Simulation summary

full-Heusler GaPd2Hf was studied in DFT-LDA, where its mean atomic volume equals 15.5 Å3/atom.
Within r2SCAN meta-GGA, infinite-layer CuCaO2 (external pressure of 5 GPa) is found to have a mean atomic volume of 11.2 Å3/atom.